Simulation summary

According to r2SCAN meta-GGA, Co₃Mn (space group #225) has an incompressibility of 186 GPa.

At the r²SCAN+U+rVV10 level, BaV3O8 (space group P21/m) shows an incompressibility of 77 GPa.

According to r²SCAN+U, CoSeO4·5H2O (space group P-1) has an incompressibility of 35 GPa.

According to r2SCAN meta-GGA, N₂SZr₂ (space group #164) has an incompressibility of 168 GPa.

At the r²SCAN+rVV10 level, Ag₃Te₄Zr (space group #215) shows an incompressibility of 20 GPa.

According to r2SCAN meta-GGA, CsCuO (space group I4/mmm) has an incompressibility of 27 GPa.

According to r2SCAN meta-GGA, Ni3P-type GeTa₃ has an incompressibility of 211 GPa.

According to r²SCAN+rVV10, RbBiSe2 (space group R-3m) has an incompressibility of 38 GPa.

According to r2SCAN meta-GGA, Au₄Cu₃Pd (space group #123) has an incompressibility of 161 GPa.

According to r²SCAN+U+rVV10, Cu2VO5 (space group P21/c) has an incompressibility of 62 GPa.

At the r2SCAN meta-GGA level, InPS4 (space group I-4) shows an incompressibility of 22 GPa.

At the r²SCAN+U+rVV10 level, V3BO6 (space group Pnma) shows an incompressibility of 204 GPa.